Computed values

compound, space group, method, formation energy [eV/atom]
potassium orthovanadate, "Pnma, orthorhombic", r2SCAN+rVV10, -2.40